Simulation summary

formula; space group; functional; calculated band-gap energy [eV]
ScAlO3; R32; DFT-PBE; 4.40